DFT results

1. rhombohedral ordered Cd0.5Zn0.5Se [#160], +3% (0001) biaxial strain: PET-OMAD-S+D3(BJ) (machine-learned potential) (remark: without LO-TO splitting) top zone-centre optical mode 217 cm⁻¹
2. Al3As2P [P3m1]: PBE+D3 (remark: without LO-TO splitting) top zone-centre optical mode 428 cm⁻¹